Simulation summary

* orthorhombic Pb6S2Te3Se (#38): r2SCAN (remark: doubtful: the cell and its end members may not have kept one structure) enthalpy of mixing ΔH_mix from the I4/mmm end members Pb3SSe2 and Pb3STe2 10.48 meV/atom